{"formula": "O-deficient site (V_O) with added H close to the a-SiO2/a-InGaZnO4 interface", "case": "in the amorphous InGaZnO4, 0.7 Å away from interface 2", "xc": "r2SCAN", "remark": "one site in one model; a lower structure may be missing; the passivant doesn't stay bonded at the defect; includes a wider rearrangement of the stack; its depth differs with its charge; not checked against measurements", "binding energy (positive if bound) relative to interstitial H 4.1 Å into the amorphous SiO2 (Fermi level at the VBM of amorphous InGaZnO4) [eV]": 0.83, "binding energy (positive if bound) relative to interstitial H 4.1 Å into the amorphous SiO2 (Fermi level at the CBM of amorphous InGaZnO4) [eV]": 0.83}
{"formula": "O vacancy with added H near the interface of SiO2 on the polar faces of 4H-SiC", "case": "depth 0.9 Å in a-SiO2 from interface 1, on Si-face 4H-SiC (0001)", "xc": "r2SCAN", "remark": "one site in one model; not checked against measurements", "binding energy (positive if bound) relative to interstitial H 4.1 Å into the amorphous SiO2 (Fermi level at the VBM of 4H-SiC) [eV]": 1.09}